Simulation summary

According to r²SCAN+rVV10, Co substituting for Mo in scheelite-type CaMoO4 (I41/a) (1 in 4) has a M$_{tot}$ per cell of 3 Bohr magnetons and a largest on-site spin moment of 1.664 Bohr magnetons.
At the WC level, Al$_{3}$AuRh$_{2}$Zr$_{3}$ (P$\bar{6}$2m, No. 189) shows a N(E) within ~0.2 eV of E$_{F}$ of 0.380 states/eV per atom.
According to PET-OMat-S (machine-learned potential), a neutral Fe monovacancy (site 2 of 2) in PtFe$_{2}$ (Pnma, No. 62) (Pt-rich environment, 24 atoms per supercell) has a defect formation enthalpy ΔH$_{f}$ of 1.3 eV.
At the PBEsol level, a neutral Pt monovacancy in Al$_{3}$PtY$_{4}$ (Pmm2, No. 25) (32-site supercell) shows a N(E) within ~0.4 eV of E$_{F}$ of 0.914 states/eV per atom.
According to HSE06, Zn$_{2}$ZrMg(110) surface (P4/mmm, No. 123) (film thickness 4.4 Å) (remark: doubtful: it includes the strain energy of another functional's geometry) has a γ$_{surf}$ of 1.2 J/m².
At the PBEsol level, Pb$_{2}$GeO$_{4}$ (Fddd, No. 70) shows a D$_{calc}$ of 8.095 g/cm^3, an average nearest-neighbour interatomic distance of 1.966 angstrom, a lattice parameter a of 6.928 angstrom, a unit-cell edge length b of 9.866 angstrom, a lattice parameter c of 13.23 angstrom and an average distance d$_{avg}$ from Pb to the 6 nearest atoms of 2.562 angstrom.
At the PBEsol level, a Ga atom occupying an Al lattice site in AlCu$_{4}$Sc (F$\bar{4}$3m, No. 216) (1/4 substitution) shows a substitution energy E$_{sub}$ of 0.1 eV.
At the HSE12s level, TaWAs$_{3}$(100) surface (C2/m, No. 12) (film thickness 16.6 Å) shows a work function φ of 5.0 eV.
According to HSE06, W substituting for Lu (site 2 of 2) in Lu2SiO5 (P21/c) (1 in 8) has a substitution energy E$_{sub}$ of 7.8 eV.
At the r2SCAN level, CuPt$_{2}$Co$_{2}$ (Imm2, No. 44) shows a N(E) within ~0.2 eV of E$_{F}$ of 0.727 states/eV per atom, a spin polarization near the Fermi level of -57.08 % and a largest on-site spin moment of 2.103 Bohr magnetons.
According to HSE06, Cl substituting for Se in YScSe2 (R-3m) (1 in 14) has a N(E) within ~0.4 eV of E$_{F}$ of 0.456 states/eV per atom.
At the PET-OMat-S (machine-learned potential) level, neutral S on the Se site (site 1 of 9) in MoTa$_{4}$SSe$_{9}$ (R3m, No. 160) (45 atoms per supercell, pure elements as reference) (remark: doubtful: it includes the strain energy of another functional's geometry) shows a defect formation enthalpy ΔH$_{f}$ of -0.4 eV.
According to r2SCAN, Cu$_{2}$NiCo$_{4}$(11$\bar{2}$0) surface (R3m, No. 160) (film thickness 3.7 Å) has a calculated band-gap energy of 0.0 eV.
According to HSE06, La3Cu (Pnma) has a N(E) within ~0.4 eV of E$_{F}$ of 0.963 states/eV per atom, a Voigt–Reuss–Hill shear modulus of 8.41 GPa, a Young's modulus (Voigt–Reuss–Hill average) of 23.22 GPa and a polycrystalline Poisson's ratio ν (Hill average) of 0.380.
According to r2SCAN, a neutral O vacancy (site 2 of 4) in K2TaNbO6 (Cm) (30-atom cell) has an average outward displacement of the defect's nearest neighbors of 0.074 angstrom and a maximum change in position of a host atom of 0.143 angstrom.
According to TM, neutral N on the Si site in Ti$_{5}$Si$_{3}$N (P6$_{3}$/mcm, No. 193) (36-site supercell) has a N(E) within ~0.4 eV of E$_{F}$ of 0.527 states/eV per atom.